Compound	Symmetry	Method	Result
Rb2NdYS4	P2/m	r2SCAN+rVV10	hole effective mass along a 0.66 mₑ; effective mass of holes in the b direction 0.67 mₑ; effective mass of holes along c* 3.9 mₑ
V2TiB4	Immm, #71	DFT-r2SCAN	minimum B–B interatomic distance 1.76 Å; minimum vanadium–boron bond distance d_min 2.24 Å; minimum titanium–boron bond distance d_min 2.33 Å
V3TlO8	P21/m, #11	r2SCAN shifted to the HSE06 gap	long-wavelength refractive index 2.28; electronic dielectric constant 5.22; real part of the complex refractive index at 589 nm 2.41; optical birefringence (λ → ∞) 0.146; birefringence at a wavelength of 589 nm 0.199; Abbe's number 13
CsAtF2	R-3m, #166	r2SCAN shifted to the HSE06 gap	ordinary index n_o at 589 nm (E ⊥ c) 1.59; refractive index n in the crystallographic c direction at λ = 589 nm 1.74